Calculated properties

When a Ga atom (bonded to 4 O; 2.97 Å from the defect) at an O vacancy holding one H (charge -1; as H on metal; the missing O was bonded to 2 In and 1 Ga; nearest metals Ga at 1.6 Å, In at 1.9 Å, In at 2.4 Å, In at 3.1 Å and Ga at 3.1 Å) in amorphous indium gallium oxide with an atomic In:Ga ratio of 2:1 is calculated with LAK on r2SCAN geometries (remark: such values missed their lab check; a learned potential made the glass; metals trap two of the electrons, and in HSE06 such forms are almost never as stable as charge +1; the sign means little, as η is near 1), the quadrupole interaction constant C_Q of the ⁷¹Ga nucleus is 17.7 MHz.
When a cluster of 6 Ti atoms on the bare monoclinic HfO2(-111) surface (most stable cluster geometry obtained, surface reaction not included) is calculated with rev-vdW-DF2 (remark: the same calculation in r2SCAN+rVV10 missed its lab check; rests on an intact structure that is metastable against reacting with the surface), the E_b = [n E_adatom/slab − E_cluster/slab − (n − 1) E_slab]/n is 1.41 eV, the E_(N−1) + E_1 − E_N (adsorbed clusters and isolated adatom) is 2.25 eV, the ΔE per atom relative to bulk metal is 1.08 eV, the average binding energy per atom of the supported cluster, free-atom reference (positive = bound) is 4.30 eV, the fragmentation energy into adsorbed clusters of 4 and 2 atoms is 2.54 eV and the fragmentation energy into adsorbed clusters of 3 and 3 atoms is 1.92 eV.
When the Mg_Si defect 0.7 Å beneath the Si/Ti-terminated (210) surface of TiSi (axes labelled so that b < c < a, relaxed Mg sits off its lattice site) is calculated with r2SCAN+rVV10 on rescaled rev-vdW-DF2 geometries (remark: the same calculation in rev-vdW-DF2 missed its lab check on pure metals), the formation energy of substitutional Mg on the Si site (referenced to the elemental solids) is 2.54 eV and the solute segregation energy (zero at the corresponding site 5.0 Å deep, negative where this site is more stable) is -0.25 eV.
When an In atom (bonded to 5 O at 2.08 to 2.28 Å) in amorphous oxide with a metal composition of In:Ga:Zn = 3:2:1 (non-defective cell, melt-quench realization 3) is calculated with r2SCAN (remark: such values missed their lab check, which had only other elements; a learned potential made the glass; the sign means little, as η is near 1), the ¹¹⁵In quadrupole coupling C_Q (eQV_zz/h) is -100 MHz and the EFG asymmetry parameter η is 0.98.
We ran r2SCAN on Cu (fcc) sigma-3 (111)[1-10] symmetric tilt grain boundary containing V (on an Cu site in the boundary plane, one solute per 0.66 nm²) (remark: this method missed its lab check) and found that its E_seg relative to a substitutional site in bulk Cu (negative if bound) is 0.05 eV.
When an O dangling bond (backed by one Si) with added F near the interface of SiO2 on Si(001) (4.0 Å deep in a-SiO2, measured from interface 1) is calculated with HISS (remark: one site in one model; the site was built around H, so may be tight; a lower structure may be missing; the passivant doesn't stay bonded at the defect; the defect moves or rebonds away from this site; not checked against measurements), the ΔE_pass (molecular F2 reference, E_F at Si midgap, negative if exothermic) is -1.22 eV and the reaction energy ΔE of defect + HF → passivated defect + 1/2 H2 (Fermi level at Si midgap, negative when exothermic) is 1.82 eV.
We ran r2SCAN on Ca hopping between interstitial positions in cubic Sc2O3 (path: the lowest for long-range travel, charge +2) (remark: not checked against measurements) and found that its migration barrier E_m is 2.25 eV, its pressure derivative of the migration barrier, dE_m/dP is 5.6 Å3, its biaxial strain sensitivity of the activation energy for migration, (001) plane, tension positive, signed minimum over orientations is -190 meV/%, its dE_m/dε for in-plane biaxial strain, (001) plane (ε > 0 in tension, max. over orientations) is 9 meV/%, its lowest (signed) strain coefficient of the migration energy among orientations, under uniaxial tension along [110] is -148 meV/% and its (∂E_m/∂ε)_max over orientations, uniaxial stress along [110], tension positive is 69 meV/%.
When gaseous Mo(NMe2)2 (name: bis(dimethylamido)molybdenum) is calculated with binary-encounter-Bethe (BEB) theory on G0W0 levels//ωB97X-D3(BJ) (remark: not checked against measurements), the total cross section for ionization by electron impact at 8 eV is 0.288 Å², the total cross section for ionization by electron impact at 10 eV is 1.66 Å², the total cross section for ionization by electron impact at 12 eV is 3.21 Å², the total cross section for ionization by electron impact at 15 eV is 5.92 Å², the total cross section for ionization by electron impact at 20 eV is 11.3 Å² and the total cross section for ionization by electron impact at 30 eV is 18.4 Å².